CsHoZnTe₃ (Cmcm), substitutional nitrogen impurity at the tellurium site (NTe), 8f lattice site located at 0, 0.38, 0.56
functional: HSE06
remark: 4f levels left out
(1+/1-) level relative to the valence band maximum: 0.27 eV
(1+/1-) level's depth below the conduction band minimum: 1.80 eV

BeAs₂ (C2/c), arsenic vacancy (VAs), crystallographic site 4e, x/a = 0, y/b = 0.07, z/c = 0.25
functional: DD-RSH-CAM
remark: further charges may be stable
(1+/0) level relative to the valence band maximum: 0.41 eV
(1+/0) level's depth below the conduction band minimum: 0.59 eV